Compound & Symmetry & System & Theory & Remark & Result & experimental value \\
\hline
Cs6OBr4 & R-3c & - & SCAN & doubtful & directional harmonic mean hole mass ⟨1/m$_h$*⟩⁻¹ 8.284 m_0 & - \\
SnS$_2$ & - & nanosheet, +4% biaxial strain in its plane & PBE+D3 & - & directional harmonic mean hole mass ⟨1/m$_h$*⟩⁻¹ 1.892 m_0 & - \\
Ga$_3$Al$_2$N$_5$ & Imm2 & - & DFT (PBE) & doubtful & directional harmonic mean hole mass ⟨1/m$_h$*⟩⁻¹ 0.507 m_0 & - \\
ZrSnO4 & C2 & +1.5% biaxial strain in the (001) plane, other dimensions held & DFT (PBEsol) & doubtful & directional harmonic mean hole mass ⟨1/m$_h$*⟩⁻¹ 3.304 m_0 & - \\
SnGeSiCO8 & Imm2 & - & DFT (PBE) & doubtful & directional harmonic mean hole mass ⟨1/m$_h$*⟩⁻¹ 2.975 m_0 & - \\
Mg2HfGeO6 & R3 & - & DFT (PBE) & doubtful & directional harmonic mean hole mass ⟨1/m$_h$*⟩⁻¹ 4.393 m_0 & - \\
Ta$_2$O$_5$ & Cm & +4.5% uniaxial strain along [001], other dimensions held & DFT (PBEsol) & - & directional harmonic mean hole mass ⟨1/m$_h$*⟩⁻¹ 2.471 m_0 & - \\
CdScInO$_4$ & R3m & +3% uniaxial strain along [0001] & RPBE & - & directional harmonic mean hole mass ⟨1/m$_h$*⟩⁻¹ 2.325 m_0 & - \\
Th$_2$N$_2$BrCl & P2$_1$/m & +3% biaxial strain in the (001) plane & DFT (r2SCAN) & doubtful & directional harmonic mean hole mass ⟨1/m$_h$*⟩⁻¹ 1.144 m_0 & - \\
perovskite RbMnF3 & Pm-3m & +1% biaxial strain in the (001) plane & AM05 & doubtful & directional harmonic mean hole mass ⟨1/m$_h$*⟩⁻¹ 2.910 m_0 & - \\
SnGeSiN$_4$ & Pm & +1% biaxial strain in the (001) plane & DFT (PBE) & doubtful & directional harmonic mean hole mass ⟨1/m$_h$*⟩⁻¹ 1.949 m_0 & - \\
HfPtS4 & P2/m & - & DFT (LDA) & - & directional harmonic mean hole mass ⟨1/m$_h$*⟩⁻¹ 0.574 m_0 & - \\
collinsite (Ca$_2$MgH$_4$P$_2$O$_{10}$) & - & -2% biaxial strain in the (001) plane & vdW-DF-C09 & - & directional harmonic mean hole mass ⟨1/m$_h$*⟩⁻¹ 2.801 m_0 & - \\
HgZn$_5$Se$_6$ & Pm & +1% biaxial strain in the (001) plane & DFT (r2SCAN) & - & directional harmonic mean hole mass ⟨1/m$_h$*⟩⁻¹ 0.265 m_0; strain energy E$_s$ 1.639 meV/atom; mean in-plane normal stress in the tension-positive convention 1.178 GPa & - \\
BaAl$_2$B$_2$O$_7$ & R32 & -3% biaxial strain in the (0001) plane & DFT (PBEsol) & doubtful & directional harmonic mean hole mass ⟨1/m$_h$*⟩⁻¹ 5.450 m_0 & - \\
rutile TiO2 & P42/mnm & - & DFT (PBEsol) & - & directional harmonic mean hole mass ⟨1/m$_h$*⟩⁻¹ 3.613 m_0 & TiO2 (anatase, I41/amd): hole mass = 0.8 m_e (298 K) \\
La2YScO6 & P3m1 & - & WC & - & directional harmonic mean hole mass ⟨1/m$_h$*⟩⁻¹ 3.633 m_0 & - \\
hexagonal Na$_3$Sb & - & +1.5% biaxial strain in the (0001) plane & WC & - & directional harmonic mean hole mass ⟨1/m$_h$*⟩⁻¹ 0.176 m_0; strain energy E$_s$ 2.239 meV/atom; mean in-plane normal stress in the tension-positive convention 0.778 GPa & - \\
Na$_2$O & Pn$\bar{3}$m & - & DFT (LDA) & doubtful & directional harmonic mean hole mass ⟨1/m$_h$*⟩⁻¹ 0.762 m_0 & - \\
In2GaAl3N6 & Cm & +0.8% uniaxial strain along [010] & DFT (PBEsol) & - & directional harmonic mean hole mass ⟨1/m$_h$*⟩⁻¹ 0.489 m_0; strain energy E$_s$ 0.549 meV/atom; uniaxial stress (tension positive) 1.888 GPa & - \\
Al$_2$Zr$_2$O$_7$ & C2/m & - & DFT (PBEsol) & - & directional harmonic mean hole mass ⟨1/m$_h$*⟩⁻¹ 1.617 m_0 & - \\
Sc2AlBN4 & Pm & on the lattice of Ga2AlBN4 & MS2 & doubtful & directional harmonic mean hole mass ⟨1/m$_h$*⟩⁻¹ 1.489 m_0 & - \\
SrAlSnH & P3m1 & - & WC & - & directional harmonic mean hole mass ⟨1/m$_h$*⟩⁻¹ 0.194 m_0 & - \\
ScNbO$_4$ & P$\bar{4}$m2 & - & DFT (PBE) & - & directional harmonic mean hole mass ⟨1/m$_h$*⟩⁻¹ 1.402 m_0 & - \\